| Crystal | Case | Method | Remark | Log10 of the rate constant of crossing the barrier in s⁻¹ (from the start of the path, 400 °C) | Log10 of the rate constant of crossing the barrier in s⁻¹ (from the start of the path, 600 °C) | Log10 of the rate constant of crossing the barrier in s⁻¹ (from the start of the path, 800 °C) | Log10 of the rate constant of crossing the barrier in s⁻¹ (from the start of the path, 1000 °C) |
|---|---|---|---|---|---|---|---|
| Si(110) surface with all other surface sites capped by H | reaction CH3* + H* → CH4(g) (recombinative desorption) at two top atoms that surface each other across a trough (Si-CH3 and Si-H), 1.25 nm² supercell | transition-state theory on rev-vdW-DF2//r2SCAN+rVV10 | r2SCAN+rVV10 missed its lab check on barriers | -6.9 | -2.2 | 0.7 | 2.7 |